compound	symmetry	system	theory	remark	result
HZO	Pc	complex formed by an Al dopant on a Hf site and a Si dopant on a Hf site, alloy in an ordered configuration	r2SCAN	the host may rearrange around Al_Hf–Si_Hf(+1)	binding energy (positive if they attract) (Al_Hf(0) + Si_Hf(+1) → Al_Hf–Si_Hf(+1)) 0.63 eV
monoclinic hafnium oxide	-	complex formed by a F dopant on an O site and a Sr dopant on a Hf site	HSE06	the host may rearrange around Sr_Hf(0)	binding energy (positive if they attract) (between neutral defects) 5.04 eV
monoclinic zirconia	-	complex formed by a Ti dopant on a Zr site and an O interstitial	PBE0	-	binding energy (positive if they attract) (Ti_Zr(0) + O_i(+2) → Ti_Zr–O_i(+2)) 0.40 eV; binding energy (positive if they attract) (Ti_Zr(0) + O_i(+1) → Ti_Zr–O_i(+1)) 0.38 eV; binding energy (positive if they attract) (Ti_Zr(0) + O_i(0) → Ti_Zr–O_i(0)) 0.04 eV; binding energy (positive if they attract) (Ti_Zr(0) + O_i(-2) → Ti_Zr–O_i(-2)) 0.28 eV
molybdenite (molybdenum disulfide)	P63/mmc	complex formed by the Mo vacancy and a H interstitial defect	HSE06	-	binding energy (positive if they attract) (v_Mo(-1) + H_i(+1) → v_Mo–H_i(0)) 1.65 eV; binding energy (positive if they attract) (v_Mo(-2) + H_i(+1) → v_Mo–H_i(-1)) 2.09 eV; binding energy (positive if they attract) (v_Mo(-2) + H_i(0) → v_Mo–H_i(-2)) 2.12 eV
wurtzite GaN	P63mc	Ca on Ga's site next to Li on Ga's site	HSE06	the host may rearrange around Ca_Ga–Li_Ga(+1)	binding energy (positive if they attract) (Fermi level at the valence band's top) 1.68 eV
β-gallium oxide	-	complex formed by a C dopant on an O site and a Fe dopant on a Ga site	HSE06	-	binding energy (positive if they attract) (C_O(+3) + Fe_Ga(0) → C_O–Fe_Ga(+3)) 0.62 eV; binding energy (positive if they attract) (C_O(+1) + Fe_Ga(0) → C_O–Fe_Ga(+1)) 0.62 eV; binding energy (positive if they attract) (C_O(0) + Fe_Ga(0) → C_O–Fe_Ga(0)) -0.17 eV; binding energy (positive if they attract) (C_O(-1) + Fe_Ga(0) → C_O–Fe_Ga(-1)) 0.10 eV; binding energy (positive if they attract) (C_O(-1) + Fe_Ga(-1) → C_O–Fe_Ga(-2)) -0.25 eV
alpha-alumina	-	complex formed by a C dopant on an Al site and the Al vacancy	PBE0	v_Al can rearrange into a lower defect	binding energy (positive if they attract) (C_Al(+1) + v_Al(0) → C_Al–v_Al(+1)) 1.57 eV; binding energy (positive if they attract) (C_Al(+1) + v_Al(-1) → C_Al–v_Al(0)) 1.98 eV; binding energy (positive if they attract) (C_Al(+1) + v_Al(-2) → C_Al–v_Al(-1)) 2.22 eV; binding energy (positive if they attract) (C_Al(+1) + v_Al(-3) → C_Al–v_Al(-2)) 2.40 eV
wurtzite ZnO	P63mc	N on O's site next to Na on Zn's site	HSE06	N_O–Na_Zn(+4) may not be converged; the host may rearrange around N_O(+3); a level of Na_Zn may be missing	binding energy (positive if they attract) (Fermi level at the valence band's top) 3.14 eV